Calculated properties

HSE06 on r2SCAN geometries gives an O atom (neighbours Zn at 1.93 Å (which has 4 O), In at 2.09 Å (5 O), In at 2.13 Å (4 O), Zn at 2.35 Å (5 O); 3.63 Å from the defect) at an O vacancy holding one H (charge 0; as H on metal; the missing O was bonded to 2 In and 1 Zn; nearest metals In at 2.3 Å, Zn at 2.5 Å, Zn at 2.6 Å, In at 2.7 Å and In at 2.8 Å) in a-InZnO (In:Zn = 1:5) (remark: not checked against measurements; a learned potential made the glass; the structure isn't a minimum in HSE06; this form is never the stable one in HSE06) a Fermi contact coupling A_iso of ¹⁷O of -43.4 MHz, a smallest-magnitude principal component of the oxygen-17 hyperfine interaction of -33.1 MHz, a ¹⁷O HFC tensor principal value of intermediate magnitude of -33.3 MHz and a principal ¹⁷O HFCC (largest in magnitude) of -63.8 MHz.
LAK on r2SCAN geometries predicts that an O atom (neighbours Ga at 1.81 Å (which has 3 O), Zn at 2.06 Å (4 O), In at 2.19 Å (5 O); 2.81 Å from the defect) at an O vacancy (charge +1; the missing O was bonded to 1 In, 1 Ga and 2 Zn; nearest metals Ga at 1.8 Å, Zn at 2.1 Å, Zn at 2.1 Å, In at 2.7 Å and In at 3.2 Å) in amorphous InGaZnO4 (remark: not checked against measurements; a learned potential made the glass; this form is never the stable one in HSE06) has a Fermi contact coupling A_iso of ¹⁷O of -57.6 MHz, a smallest-magnitude principal component of the oxygen-17 hyperfine interaction of -41.6 MHz, a ¹⁷O HFC tensor principal value of intermediate magnitude of -42.4 MHz and a principal ¹⁷O HFCC (largest in magnitude) of -88.8 MHz.
LAK on r2SCAN geometries gives an O atom (neighbours Zn at 1.88 Å (which has 4 O), Zn at 2.01 Å (4 O), In at 2.16 Å (4 O), In at 2.21 Å (5 O); 3.21 Å from the defect) at an O vacancy (charge +1; the missing O was bonded to 1 In, 1 Ga and 1 Zn; nearest metals In at 2.1 Å, Zn at 2.2 Å, Ga at 2.5 Å, Zn at 3.4 Å and Zn at 3.5 Å) in amorphous 2:1:2 indium-gallium-zinc oxide (remark: not checked against measurements; a learned potential made the glass; it may ionize in a larger cell; this form is never the stable one in HSE06) a Fermi contact coupling A_iso of ¹⁷O of -70.7 MHz, a smallest-magnitude principal component of the oxygen-17 hyperfine interaction of -62.0 MHz, a ¹⁷O HFC tensor principal value of intermediate magnitude of -62.3 MHz and a principal ¹⁷O HFCC (largest in magnitude) of -87.9 MHz.
r2SCAN gives an O atom (neighbours In at 2.20 Å (which has 5 O), In at 2.21 Å (4 O), In at 2.24 Å (5 O), In at 2.27 Å (5 O); 2.66 Å from the defect) at an O vacancy (charge +1; the missing O was bonded to 4 In; nearest metals In at 2.0 Å, In at 2.3 Å, In at 2.4 Å, In at 2.8 Å and In at 4.0 Å) in a-In₂O₃ (remark: not checked against measurements; a learned potential made the glass; it may ionize in a larger cell; this form is never the stable one in HSE06) a Fermi contact coupling A_iso of ¹⁷O of -72.5 MHz, a smallest-magnitude principal component of the oxygen-17 hyperfine interaction of -63.3 MHz, a ¹⁷O HFC tensor principal value of intermediate magnitude of -63.6 MHz and a principal ¹⁷O HFCC (largest in magnitude) of -90.6 MHz.
r2SCAN gives an O atom (neighbours Zn at 2.06 Å (which has 4 O), In at 2.11 Å (5 O), In at 2.12 Å (5 O), In at 2.40 Å (6 O); 3.09 Å from the defect) at an O vacancy (charge +1; the missing O was bonded to 3 In and 1 Zn; nearest metals In at 2.1 Å, Zn at 2.2 Å, In at 2.3 Å, In at 2.5 Å and Ga at 3.3 Å) in amorphous 2:1:1 indium-gallium-zinc oxide (remark: not checked against measurements; a learned potential made the glass; it may ionize in a larger cell; this form is never the stable one in HSE06) a Fermi contact coupling A_iso of ¹⁷O of -56.1 MHz, a smallest-magnitude principal component of the oxygen-17 hyperfine interaction of -49.0 MHz, a ¹⁷O HFC tensor principal value of intermediate magnitude of -49.1 MHz and a principal ¹⁷O HFCC (largest in magnitude) of -70.3 MHz.
HSE06 on r2SCAN geometries predicts that an O atom (neighbours Zn at 1.98 Å (which has 4 O), In at 2.08 Å (4 O), Ga at 2.20 Å (4 O), In at 2.39 Å (6 O); 1.7 Å from the defect) at an O vacancy holding one H (charge 0; as H on metal; the missing O was bonded to 2 In and 2 Ga; nearest metals In at 1.7 Å, Zn at 1.8 Å, Ga at 2.2 Å, Ga at 3.2 Å and Ga at 3.6 Å) in amorphous 2:3:1 indium-gallium-zinc oxide (remark: not checked against measurements; a learned potential made the glass; it may ionize in a larger cell; this form is never the stable one in HSE06) has a Fermi contact coupling A_iso of ¹⁷O of -52.0 MHz, a smallest-magnitude principal component of the oxygen-17 hyperfine interaction of -33.5 MHz, a ¹⁷O HFC tensor principal value of intermediate magnitude of -33.7 MHz and a principal ¹⁷O HFCC (largest in magnitude) of -88.8 MHz.
HSE06 on r2SCAN geometries gives an O atom (neighbours Zn at 1.98 Å (which has 4 O), In at 2.18 Å (6 O), In at 2.19 Å (5 O), Zn at 2.29 Å (4 O); 2.3 Å from the defect) at interstitial H (charge 0; as H on metal; nearest metals Zn at 1.7 Å, Zn at 1.8 Å, In at 3.0 Å, In at 3.1 Å and Zn at 3.2 Å) in amorphous In-Zn oxide (In:Zn = 1:1) (remark: a learned potential made the glass; the structure isn't a minimum in HSE06; this form is never the stable one in HSE06) a Fermi contact coupling A_iso of ¹⁷O of -27.3 MHz, a smallest-magnitude principal component of the oxygen-17 hyperfine interaction of -2.8 MHz, a ¹⁷O HFC tensor principal value of intermediate magnitude of -2.9 MHz and a principal ¹⁷O HFCC (largest in magnitude) of -76.3 MHz.
r2SCAN predicts that an O atom (neighbours Zn at 1.95 Å (which has 4 O), Zn at 2.03 Å (4 O), Zn at 2.04 Å (3 O), Zn at 2.19 Å (5 O); 2.46 Å from the defect) with the most spin in its sphere at interstitial H (charge 0; as H on metal; nearest metals Zn at 1.7 Å, Zn at 1.8 Å, Zn at 2.1 Å, Ga at 3.3 Å and Ga at 3.5 Å) in amorphous Ga-Zn oxide (Ga:Zn = 2:1) (remark: a learned potential made the glass; this form is never the stable one in HSE06) has a Fermi contact coupling A_iso of ¹⁷O of -29.0 MHz, a smallest-magnitude principal component of the oxygen-17 hyperfine interaction of 14.0 MHz, a ¹⁷O HFC tensor principal value of intermediate magnitude of 14.0 MHz and a principal ¹⁷O HFCC (largest in magnitude) of -115 MHz.
HSE06 on r2SCAN geometries gives an O atom (neighbours Ga at 1.84 Å (which has 3 O), Zn at 1.93 Å (4 O), In at 2.15 Å (5 O); 3.18 Å from the defect) at an O vacancy (charge +1; the missing O was bonded to 2 In, 1 Ga and 1 Zn; nearest metals Ga at 2.0 Å, Zn at 2.5 Å, In at 2.7 Å, In at 3.1 Å and In at 3.6 Å) in amorphous 3:2:1 indium-gallium-zinc oxide (remark: not checked against measurements; a learned potential made the glass; it may ionize in a larger cell; this form is never the stable one in HSE06) a Fermi contact coupling A_iso of ¹⁷O of -74.7 MHz, a smallest-magnitude principal component of the oxygen-17 hyperfine interaction of -65.7 MHz, a ¹⁷O HFC tensor principal value of intermediate magnitude of -66.3 MHz and a principal ¹⁷O HFCC (largest in magnitude) of -92.2 MHz.
r2SCAN predicts that an O atom (neighbours Ga at 1.80 Å (which has 3 O), Ga at 1.82 Å (4 O), Zn at 2.08 Å (5 O); 3.03 Å from the defect) at an O vacancy (charge +1; the missing O was bonded to 2 Ga and 1 Zn; nearest metals Ga at 1.9 Å, Ga at 1.9 Å, Zn at 2.6 Å, Ga at 3.1 Å and Ga at 3.3 Å) in amorphous Ga-Zn oxide (Ga:Zn = 5:1) (remark: not checked against measurements; a learned potential made the glass; this form is never the stable one in HSE06) has a Fermi contact coupling A_iso of ¹⁷O of -13.2 MHz, a smallest-magnitude principal component of the oxygen-17 hyperfine interaction of -0.1 MHz, a ¹⁷O HFC tensor principal value of intermediate magnitude of -0.4 MHz and a principal ¹⁷O HFCC (largest in magnitude) of -39.1 MHz.
HSE06 on r2SCAN geometries gives an O atom (neighbours Ga at 1.97 Å (which has 5 O), Ga at 2.01 Å (4 O), Zn at 2.03 Å (5 O), In at 2.14 Å (6 O); 2.66 Å from the defect) at an O vacancy (charge +1; the missing O was bonded to 1 In and 2 Ga; nearest metals Ga at 1.8 Å, Ga at 1.8 Å, In at 2.5 Å, Ga at 3.0 Å and Zn at 3.2 Å) in amorphous 1:3:2 indium-gallium-zinc oxide (remark: not checked against measurements; a learned potential made the glass; this form is never the stable one in HSE06) a Fermi contact coupling A_iso of ¹⁷O of -34.5 MHz, a smallest-magnitude principal component of the oxygen-17 hyperfine interaction of -24.8 MHz, a ¹⁷O HFC tensor principal value of intermediate magnitude of -24.9 MHz and a principal ¹⁷O HFCC (largest in magnitude) of -53.7 MHz.
LAK on r2SCAN geometries predicts that an O atom (neighbours Ga at 1.78 Å (which has 3 O), Ga at 1.90 Å (5 O), In at 2.20 Å (5 O); 2.95 Å from the defect) at an O vacancy (charge +1; the missing O was bonded to 1 In and 2 Ga; nearest metals Ga at 1.5 Å, Ga at 1.8 Å, In at 2.2 Å, Ga at 3.4 Å and In at 3.4 Å) in amorphous 1:4:1 indium-gallium-zinc oxide (remark: not checked against measurements; a learned potential made the glass; this form is never the stable one in HSE06) has a Fermi contact coupling A_iso of ¹⁷O of -38.4 MHz, a smallest-magnitude principal component of the oxygen-17 hyperfine interaction of -23.7 MHz, a ¹⁷O HFC tensor principal value of intermediate magnitude of -24.1 MHz and a principal ¹⁷O HFCC (largest in magnitude) of -67.3 MHz.
LAK on r2SCAN geometries gives an O atom (neighbours Ga at 1.82 Å (which has 4 O), Zn at 2.00 Å (5 O), In at 2.19 Å (5 O); 2.64 Å from the defect) at an O vacancy (charge +1; the missing O was bonded to 1 Ga and 2 Zn; nearest metals Zn at 1.7 Å, Ga at 1.7 Å, Zn at 2.3 Å, Zn at 2.6 Å and Ga at 3.3 Å) in amorphous 1:3:6 indium-gallium-zinc oxide (remark: not checked against measurements; a learned potential made the glass; this form is never the stable one in HSE06) a Fermi contact coupling A_iso of ¹⁷O of -32.6 MHz, a smallest-magnitude principal component of the oxygen-17 hyperfine interaction of -23.2 MHz, a ¹⁷O HFC tensor principal value of intermediate magnitude of -23.2 MHz and a principal ¹⁷O HFCC (largest in magnitude) of -51.5 MHz.
HSE06 on r2SCAN geometries predicts that an O atom (neighbours Zn at 1.92 Å (which has 4 O), In at 2.05 Å (6 O), Zn at 2.11 Å (4 O), In at 2.22 Å (6 O); 2.54 Å from the defect) at interstitial H (charge 0; as H on metal; nearest metals Zn at 1.7 Å, In at 2.3 Å, In at 2.5 Å, In at 3.1 Å and Zn at 3.2 Å) in amorphous 5:1:6 indium-gallium-zinc oxide (remark: a learned potential made the glass; the structure isn't a minimum in HSE06; this form is never the stable one in HSE06) has a Fermi contact coupling A_iso of ¹⁷O of -18.9 MHz, a smallest-magnitude principal component of the oxygen-17 hyperfine interaction of -0.8 MHz, a ¹⁷O HFC tensor principal value of intermediate magnitude of -1.2 MHz and a principal ¹⁷O HFCC (largest in magnitude) of -54.7 MHz.
HSE06 on r2SCAN geometries gives an O atom (neighbours Zn at 1.93 Å (which has 4 O), Zn at 1.93 Å (4 O), Zn at 1.94 Å (3 O); 2.42 Å from the defect) at interstitial H (charge 0; as H on metal; nearest metals Zn at 1.8 Å, Zn at 1.8 Å, Ga at 3.1 Å, In at 3.1 Å and Zn at 3.2 Å) in amorphous In-Ga-Zn oxide (In:Ga:Zn = 1:1:4) (remark: a learned potential made the glass; the structure isn't a minimum in HSE06; this form is never the stable one in HSE06) a Fermi contact coupling A_iso of ¹⁷O of -33.9 MHz, a smallest-magnitude principal component of the oxygen-17 hyperfine interaction of -6.5 MHz, a ¹⁷O HFC tensor principal value of intermediate magnitude of -6.7 MHz and a principal ¹⁷O HFCC (largest in magnitude) of -88.6 MHz.
LAK on r2SCAN geometries gives an O atom (neighbours Zn at 1.94 Å (which has 3 O), Zn at 1.98 Å (4 O), Zn at 2.01 Å (4 O), Zn at 2.04 Å (4 O); 2.43 Å from the defect) at an O vacancy holding two H (charge +1; as two H on metals; the missing O was bonded to 2 Ga and 1 Zn; nearest metals Ga at 1.7 Å, Zn at 1.8 Å, Ga at 2.9 Å, Zn at 3.5 Å and Zn at 3.5 Å) in a-GaZnO (Ga:Zn = 1:5) (remark: a learned potential made the glass; this form is never the stable one in HSE06) a Fermi contact coupling A_iso of ¹⁷O of -45.1 MHz, a smallest-magnitude principal component of the oxygen-17 hyperfine interaction of -24.3 MHz, a ¹⁷O HFC tensor principal value of intermediate magnitude of -24.4 MHz and a principal ¹⁷O HFCC (largest in magnitude) of -86.6 MHz.